[r²SCAN] tetragonal PtLaSiN (#129) (remark: metallic, and in good metals electrons carry most of the heat): electron thermal conductivity k_e at room temperature (WF law) = 20 W/m·K, Pugh's ratio B/G = 2.45, speed of sound (longitudinal) = 5.05 km s⁻¹, transverse speed of sound = 2.60 km s⁻¹, mean acoustic wave velocity = 2.91 km s⁻¹, Debye temperature = 338 K, κ_min = 0.87 W/m·K
[r²SCAN+U] cubic PuCs2I6 (#225): occupied I 5p band centre relative to the VBM = -1.20 eV
[r²SCAN] monoclinic GaZnBaF7 (#14): shortest Ga–F bond length = 1.86 Å, shortest Zn–F bond length = 1.99 Å, shortest Ba–F bond length = 2.60 Å
[r²SCAN] tetragonal ZnPt5Fe4 (#123): small-sphere absorption in water over the 400–700 nm range = 13 μm²/μm³, small-sphere absorption in water over the 700–1350 nm range = 5.6 μm²/μm³
[r²SCAN+U] tetragonal CoCuYRaO5 (#129): number of electrons in occupied 2p states per O atom = 5.1, occupied O 2p band centre relative to the VBM = -2.50 eV
[r²SCAN+rVV10] orthorhombic CuAg2BrCl2 (#36): shortest Cu–Cl bond length = 2.28 Å, shortest Cu–Br bond length = 2.40 Å, shortest Ag–Cl bond length = 2.59 Å
[r²SCAN] orthorhombic ZrGaCuSe3 (#63): mass per unit volume = 5.78 g/cc
[r²SCAN] RbCuCdF6 (Imma): magnetic moment per atom = 0.0 μ_B/atom
[r²SCAN] MoFe2B (Cmcm): mean atoms-in-molecules (AIM) charge on Mo = 0.63 e, mean atoms-in-molecules (AIM) charge on Fe = 0.12 e, mean atoms-in-molecules (AIM) charge on B = -0.88 e
[r²SCAN] tetragonal Ga2PtNiLa (#129): computed energy gap including spin-orbit interaction = 0.00 eV
[r²SCAN] HfZr2Zn6 (P6/mmm): V_zz at the Hf nucleus = -29.5 ×10²¹ V/m², quadrupole asymmetry parameter for hafnium = 0.00, abs(C_Q) for Hf = 2402 MHz, highest NQR transition frequency for Hf = 515 MHz, V_zz at the Zr nucleus = -11.9 ×10²¹ V/m², quadrupole asymmetry parameter for zirconium = 0.00
[r²SCAN shifted to the HSE06 gap] monoclinic CdCu2SiTeS3 (#8): static refractive index n(0) = 2.67, high-frequency dielectric constant ε_∞ = 7.11, refractive index at a wavelength of 589 nm = 2.94, Δn (long-wavelength limit) = 0.104, optical birefringence at 589 nm = 0.179, direct absorption onset at α = 1 μm⁻¹ = 1.92 eV
[r²SCAN] LaY2PuS4 (P2/m): magnitude of the Pu spin magnetic moment with spin-orbit coupling = 4.91 μB
[r²SCAN] hexagonal Ga3IrCa2 (#194): real part of the dielectric function at 633 nm = 6.4, imaginary part of the dielectric function at 633 nm = 20
[r²SCAN] orthorhombic MgTeO4 (#30): VB1–VB2 splitting = 0.05 eV
[r²SCAN] orthorhombic VHgS2 (#26): largest spin magnetic moment in an atom-centered sphere = 0.91 μB, stabilization energy of the best altermagnetic state over the best competing magnetic state = -40 meV per magnetic atom